DFT results

Cs$_3$NaGe$_9$ (P4); r²SCAN; strain at the best match to Si(001) that keeps its symmetry: 1.8 %; smallest cell that fits Si(001) within 2%: 59 Å²; strain at the best simple match to Si(001) that keeps its symmetry: 1.8 %; strain at the best simple match to Si(001): 1.8 %
iron diantimonide (Pnnm); r²SCAN; net moment: 0.1 μB/atom
cubic Cs (110) on top of cubic MgAu (111), coincidence cell 3; r2SCAN+rVV10; work of separation: 0.876 J/m²; shortest distance across: 3.45 Å; contact potential: -2.23 eV
cubic KCl (100) on top of rhombohedral IrF$_3$ (10$\bar{1}$1); r2SCAN+rVV10; work of separation: 0.879 J/m²; shortest distance across: 2.26 Å; interface dipole: -1.64 eV
P42/mnm RuO2(101) on R-3m MgB9N(10-11); r2SCAN+rVV10; shortest distance across: 1.42 Å; interface dipole: 0.244 eV
orthorhombic BaNb$_2$O$_6$ (010) on top of cubic La$_2$Hf$_2$O$_7$ (110); r2SCAN+rVV10; work of separation: 1.39 J/m²; shortest distance across: 1.98 Å; interface dipole: 0.995 eV
cubic CaO (100) on top of rhombohedral LiNbO$_3$ (11$\bar{2}$0); r2SCAN+rVV10; work of separation: 0.965 J/m²; shortest distance across: 1.84 Å
monoclinic NdNbO$_4$ (010) on top of monoclinic YNbO$_4$ (010); r2SCAN+rVV10; work of separation: 1.96 J/m²; shortest distance across: 2.38 Å; interface dipole: -0.256 eV